{"compound": "ScFeC (scandium iron carbide)", "space_group": "Cmmm", "method": "r²SCAN", "theoretical VBM–CBM gap [eV]": 0.00}
{"compound": "CsCeTe4 (cesium cerium telluride)", "space_group": "P4/nbm", "method": "HSE06", "theoretical VBM–CBM gap [eV]": 0.99}
{"compound": "Hf4Ni3Rh", "space_group": "Pmm2", "method": "r²SCAN", "theoretical VBM–CBM gap [eV]": 0.00}
{"compound": "Zn-Al compound Zn2Al", "space_group": "I4/mmm", "method": "r²SCAN", "theoretical VBM–CBM gap [eV]": 0.00}